Simulation summary

When NdNi2Sb2 in P4/nmm is calculated with r2SCAN meta-GGA, the reflectance (450 nm) is 46 %, the reflectance (550 nm) is 51 %, the reflectance (633 nm) is 53 % and the reflectance (650 nm) is 53 %.
We ran r2SCAN meta-GGA on Sr2Ca6P in Fm-3m and found that its states at the Fermi level is 0.69 per eV per atom.
When CrRh6Al5 in Immm is calculated with r2SCAN meta-GGA, the field gradient Vzz (Cr) is -1.79 ×10²¹ V/m², the field gradient's asymmetry (Cr) is 0.29, the quadrupole coupling size (Cr) is 6.50 MHz and the highest NQR line (Cr) is 3.30 MHz.
When Zr5Pt3 in P6_3/mcm is calculated with r2SCAN meta-GGA, the mean Bader charge (Zr) is 1.41 e and the mean Bader charge (Pt) is -2.36 e.
When KHC5O4S2 in P21/c is calculated with r²SCAN+rVV10 shifted to the HSE06 gap, the refractive index at long wavelengths is 1.89, the electronic permittivity is 3.59, the refractive index at 589 nm is 1.95, the birefringence at long wavelengths is 0.376, the birefringence at 589 nm is 0.352 and the onset of direct absorption at 1 per μm is 1.65 eV.
We ran r2SCAN meta-GGA on V3IrPt2 in Imma and found that its net spin moment (with spin-orbit coupling) is 0.12 μB per formula unit.
We ran r²SCAN+rVV10 on Ba4Pd in I4/mmm and found that its interband ε2 (3 eV) is 4.5 and its interband ε2 (5 eV) is 2.0.
When Sc8SnSb5 in I-4 is calculated with r2SCAN meta-GGA, the shear modulus is 38.7 GPa, the Young's modulus is 99.2 GPa, the Poisson ratio is 0.28, the density is 5.45 g/cm³, the hydrostatic bulk modulus is 76.2 GPa and the universal anisotropy index is 0.08.
When Pd5Au2Zn in I4/mmm is calculated with r2SCAN meta-GGA, the permittivity at 633 nm (ε1) is -10 and the permittivity at 633 nm (ε2) is 15.
When LaNi3Si2 in P6_3/mmc is calculated with r2SCAN meta-GGA, the mean Bader charge (La) is 1.47 e, the mean Bader charge (Ni) is -0.45 e and the mean Bader charge (Si) is -0.06 e.
When PbNpBr6 in R-3 is calculated with r²SCAN+rVV10, the volume is 34.3 Å³ per atom.
We ran r2SCAN meta-GGA on YCu6O8 in Fm-3m and found that its magnetisation is 0.055 T and its spin polarisation at Fermi level is -1 %.